We ran RPBE on H diffusion along the coincidence interface of Rh(111) with TiN(001) (16:11 supercell match, relative rotation 4.3°, with the strain (2.4% and -0.8%) applied to TiN) (remark: the same calculation in r2SCAN missed its lab check; an idealized interface) and found that its migration barrier of the interstitial H (along [-101]) is 0.25 eV and its migration barrier of the interstitial H (along [1-21]) is 0.25 eV.
We ran PBEsol on hydrogen diffusion along the CSL heterointerface of Cu(111) and Ru(0001) (near-coincidence match 13:12, rotated through 16.1°, Ru layer strained in plane by -2.7% and -2.7%) (remark: the same calculation in r2SCAN missed its lab check; an idealized interface) and found that its migration barrier of the interstitial H (along [-101]) is 0.39 eV and its migration barrier of the interstitial H (along [1-21]) is 0.39 eV.
We ran RPBE on diffusion of H along the Mo(110)–TaN(0001) coincidence boundary, with Ta-terminated WC-type TaN (15:14 supercell match, relative rotation 0.4°, with the strain (1.4% and -0.7%) applied to TaN) (remark: the same calculation in r2SCAN missed its lab check; an idealized interface) and found that its migration barrier of the interstitial H (along [-111]) is 0.67 eV and its migration barrier of the interstitial H (along [1-12]) is 0.67 eV.
When diffusion of H along the fcc Al Σ5 (210)[001] symmetric tilt GB is calculated with RPBE (remark: the same calculation in r2SCAN missed its lab check), the migration barrier of the interstitial H (along [001]) is 0.23 eV and the migration barrier of the interstitial H (along [1-20]) is 0.23 eV.
When diffusion of H along the fcc Ir Σ5 (210)[001] symmetric tilt GB is calculated with RPBE (remark: the same calculation in r2SCAN missed its lab check), the migration barrier of the interstitial H (along [001]) is 0.45 eV and the migration barrier of the interstitial H (along [1-20]) is 0.47 eV.
We ran r²SCAN on diffusion of H along the fcc Au Σ5 (210)[001] symmetric tilt GB (remark: this method missed its lab check) and found that its migration barrier of the interstitial H (along [001]) is 0.20 eV and its migration barrier of the interstitial H (along [1-20]) is 0.22 eV.